Computed values

crystal; symmetry; theory; result
rhombohedral ErBiTe3; R3m, #160; r2SCAN+rVV10; "interlayer slip barrier per unit area 3.10 meV/Å²; sliding barrier ΔE_slide (larger value if there are two inequivalent gaps) 3.10 meV/Å²"
Zr3Ti2Ge3; P63/mcm; r²SCAN; "density 6.72 g/cm³; decomposition energy (negative if stable) -10 meV per atom; E_coh per atom 5.63 eV atom⁻¹; Fermi-level density of states 0.46 per eV per atom"
cubic zinc sulphide; -; r²SCAN; magnetic moment per atom 0.0 Bohr magnetons per atom
hexagonal Na3Ba3Au2; P-62m, #189; r²SCAN; formation energy from the elements -0.4 eV atom⁻¹
brownmillerite Sr2In2O5; -; r²SCAN; formation energy from the elements -2.4 eV atom⁻¹
clinopyroxene SrCoGe2O6; -; r²SCAN; volume 13 Å^3/atom
tetragonal Fe3AlSi2; P4/mmm, #123; PBEsol; "elastic shear modulus 144 GPa; E 360 GPa"
natisite-type lithium titanium silicate; -; r2SCAN+rVV10; volume 10 Å^3/atom